A helium interstitial (Heᵢ) in Ce₄CaN₆ (C2/m, No. 12) was studied in r²SCAN, where its binding energy of a single interstitial He atom equals -0.35 eV, its volume occupied by a single inserted He atom equals 2.1 Å^3 and its change in total cell magnetisation on addition of one helium atom equals 0.00 μB.